| crystal | case | functional | remark | log10[k(800 °C)/s⁻¹], starting from the adsorbed state | log10[k(1000 °C)/s⁻¹], starting from the adsorbed state |
|---|---|---|---|---|---|
| clean stepped Si(001)-2×1 with rebonded SB steps | reaction SiH3Cl(g) → SiH2Cl* + H* (dissociative adsorption) at the two atoms of the upper terrace's last dimer (bare Si and bare Si), slab model with a 4.73 nm² lateral cell | transition-state theory on HSE06-D3(BJ)//r²SCAN+rVV10 | r2SCAN+rVV10 missed its lab check on barriers; the steps were kept buckled, though a level form with spins is lower in some methods | 10.8 | 10.9 |